First-principles data

compound & case & method & remark & change in the electrode's Bader electron count caused by the defect & net atomic charge of Al from Bader analysis [e] \\
\hline
Al on Hf's site in a stack of monoclinic HfO2(010) between TiN(001) electrodes & 3.3 Å from the electrode's outer plane at interface 1, in the monoclinic HfO2, at a site bonded to 7 O, 9.4×10¹³ per cm² & PBEsol & one site in one model & -0.46 & 2.54 \\